Compound; Symmetry; Functional; E_f [eV atom⁻¹]
Y7In3N2; Cmmm; r2SCAN; -1.05
ordered Rb0.5Na0.5AlC2N4; P21212; r2SCAN; -0.57